Simulation summary

We ran PBEsol on r2SCAN geometries on Ni on Zr's site in amorphous Ni50Zr50 (mean over sites) (remark: not checked against measurements; a learned potential made the glass; only 2 sites gave a value) and found that its substitution energy (against bulk Ni and bulk Zr) is 0.19 eV. When the S_Rh substitutional defect 0.5 Å beneath the Si-terminated MnP-type RhSi(011) surface (axis convention b < a < c, S relaxes away from the substitutional site) is calculated with r2SCAN+rVV10 on rescaled rev-vdW-DF2 geometries (remark: the same calculation in rev-vdW-DF2 missed its lab check on pure metals; metastable, as the impurity lies lower away from the site), the substitution energy (S taken from gaseous H2S minus H2, Rh returned to solid Rh) is 1.12 eV and the segregation energy (from the like site 3.3 Å deep, negative if this site is favored) is -1.94 eV. We ran r2SCAN+rVV10 on rescaled rev-vdW-DF2 geometries on substitutional As at the Si site 4.4 Å below the Co/Si-terminated CoSi(100) surface (remark: the same calculation in rev-vdW-DF2 missed its lab check on pure metals; the slab may have a lower magnetic state; the clean slab may be magnetic) and found that its substitution energy (As taken from gaseous AsH3 minus 3/2 H2, Si returned to solid Si) is 0.91 eV. We ran RPBE on rescaled rev-vdW-DF2 geometries on As in place of one Cu atom 3.6 Å below the Cu(100) surface (remark: the same calculation in rev-vdW-DF2 missed its lab check on pure metals) and found that its substitution energy (As taken from gaseous AsH3 minus 3/2 H2, Cu returned to solid Cu) is -0.13 eV and its segregation energy (from the like site 5.4 Å deep, negative if this site is favored) is 0.04 eV.